First-principles data

Formula  Symmetry  Functional  Remark  Formation energy [eV/atom]  measured
cobalt tungsten phosphide CoWP  Pnma  PET-OMat-S (machine-learned potential)  -  -0.45  -
MoCrSi2  P21  DFT-PBEsol  -  -0.36  -
Sb4SeTe5  C2/m  DFT (LDA)  doubtful: it includes the strain energy of another functional's geometry  -0.12  -
Hf2Nb2C2PN  I4/mmm  PET-OMat-S (machine-learned potential)  -  -0.78  -
molybdenum oxide MoO₃  P4/nmm  WC  doubtful: it includes the strain energy of another functional's geometry  -1.95  MoO3 (molybdite, Pnma): formation enthalpy = -745.2 kJ/mol (298 K)
α-Si₃N₄  -  DFT-PBEsol  doubtful: it includes the strain energy of another functional's geometry  -1.26  formation enthalpy = -850.9 kJ/mol (α)
copper oxide CuO  P4₂/mmc  vdW-DF2  doubtful: it includes the strain energy of another functional's geometry  -0.74  CuO (monoclinic, C2/c): formation enthalpy = -155.2 kJ/mol (298 K)
AlBiLaScO₆  R3  DFT-PBE  doubtful: it includes the strain energy of another functional's geometry  -2.74  -
barium strontium titanium oxide Ba₂SrTi₃O₉  Cmmm  DFT-PBEsol  -  -3.27  -
Ta2Se4S  Cm  vdW-DF-cx  -  -0.72  -
In2SbBi  P4mm  rVV10  doubtful: it includes the strain energy of another functional's geometry  0.04  -
ZrHfGe₂O₈  Pm  MACE-MPA-0 (machine-learned potential)  -  -2.61  -